Simulation summary

Formula	Symmetry	Method	cv at 298 K [J/(g K)]
RbZn2(BO3)Br2	R32	r2SCAN meta-GGA	0.403